r²SCAN+rVV10//rev-vdW-DF2 run on the reaction AlH3(N(CH3)3)* → AlH2(N(CH3)3)* + H* on Co(0001) (remark: this method puts whole depositions too far uphill) finished: reaction energy (each species adsorbed separately) = -0.16 eV
detailed balance with unit sticking on RPBE//rev-vdW-DF2 run on CH₂NH on Si-terminated h-MoSi₂(101̄1) (remark: the same calculation in rev-vdW-DF2 missed its lab check on binding energies) finished: log10 of the desorption rate constant in s⁻¹ (200 °C) = 4.9, log10 of the desorption rate constant in s⁻¹ (300 °C) = 7.2, log10 of the desorption rate constant in s⁻¹ (400 °C) = 8.8
LDA on r²SCAN+rVV10 geometries run on freestanding (1̄11)-oriented monoclinic Hf₀.₅Zr₀.₅O₂ (P21/c) thin film with a thickness of 8 cation layers, clean slab, Hf planes alternating with Zr planes, in-plane lattice optimized, areas referred to the as-cut slab (remark: not checked against measurements) finished: surface energy (mean of both faces) = 1.3 J/m2, energy relative to the bulk monoclinic (P21/c) phase = 217.3 meV per cation, magnitude of the difference between its faces' vacuum levels = 0.04 eV
PBEsol on r²SCAN geometries run on Zn (P63/mmc), I1 stacking fault on (0001) (remark: not checked against measurements) finished: fault energy = 45.6 mJ/m²